Computed values

Li2Ag2TiS4 (C222, #21) / HSE12s+SOC / lowest optical phonon at the zone centre (negative if imaginary): -154.6 cm⁻¹
LaNiZnGa (R3m, #160) / PET-OMat-S (machine-learned potential) / lowest optical phonon at the zone centre (negative if imaginary): 90.21 cm⁻¹
Ta2Co (I4/mcm), -2% biaxial strain in the (110) plane / r²SCAN / lowest optical phonon at the zone centre (negative if imaginary): 89.68 cm⁻¹
CdZn4S3Se2 (R3m, #160), lattice parameters set to MgZn4S3Se2 values / GGA-PBEsol / lowest optical phonon at the zone centre (negative if imaginary): 34.46 cm⁻¹
Ti2Bi (I4/mmm, #139), +3% biaxial (100) strain at constant perpendicular cell length / PET-OMat-S (machine-learned potential) / lowest optical phonon at the zone centre (negative if imaginary): 61.36 cm⁻¹
rutile SnO2, (100) in-plane biaxial strain of +0.75% / GGA-PBEsol / lowest optical phonon at the zone centre (negative if imaginary): 106.7 cm⁻¹ / mean lattice thermal conductivity at 300 K: 36.61 W/(m K) / lattice thermal conductivity across the c axis at 300 K: 31.20 W/(m K) / lattice thermal conductivity along the c axis at 300 K: 47.42 W/(m K) / mean lattice thermal conductivity at 300 K with a single isotope of each element: 38.48 W/(m K) [expt.: unstrained SnO2 (P42/mnm): thermal conductivity = 30.4 W/(m K) (328 K); unstrained SnO2 (rutile, P42/mnm): thermal conductivity = 55 W/(m K) (in the basal plane); unstrained SnO2 (tetragonal, P42/mnm): thermal conductivity = 51.4 W/(m K) (single crystal, along c, 298 K, laser flash)]
ZnCd2HgS4 (P-42m) / HSE / lowest optical phonon at the zone centre (negative if imaginary): 41.70 cm⁻¹
TiVS2Se2 (P-3m1, #164) / rVV10 / lowest optical phonon at the zone centre (negative if imaginary): 34.34 cm⁻¹
YTiB4 (Immm, #71) / SevenNet-0 (machine-learned potential) / lowest optical phonon at the zone centre (negative if imaginary): 186.2 cm⁻¹
Cr2AlB (P6_3/mmc, #194), +1.6% strain along [11-20], no Poisson relaxation / HSE / lowest optical phonon at the zone centre (negative if imaginary): 137.8 cm⁻¹
Ti4ZnPd (Cmmm, #65) / PET-OMat-S (machine-learned potential) / lowest optical phonon at the zone centre (negative if imaginary): 94.02 cm⁻¹
Pt6AlGe (I-42m, #121) / GGA-PBEsol / lowest optical phonon at the zone centre (negative if imaginary): 32.45 cm⁻¹